Simulation summary

According to HSE06, Ti3NbO8 [C2/m] has a theoretical band gap Eg of 1.04 eV.
At the r2SCAN+U level, orthorhombic Rb₂CoO₄ [#62] shows a theoretical band gap Eg of 0.51 eV.